clean Ru(0001), surface Ru atom (bonded to 9 Ru, and to Cl of the adsorbate; level with the adsorbate-free surface's top heavy atom; one of 7 alike) beside reacted Si2Cl6 (split into ClSi (on Ru), 3 × Cl (on Ru) and Cl2Si (on Ru)), coverage 0.99 per nm² by PBEsol ΔSCF on r²SCAN+rVV10 geometries (remark: its lab check passed, but had no case like this; other products may be lower) → core-level Ru 3d5/2 binding energy (from the Fermi level, calibrated to one measured line) 279.74 eV, core-level Ru 3d5/2 binding-energy shift (relative to the substrate's own line) -0.25 eV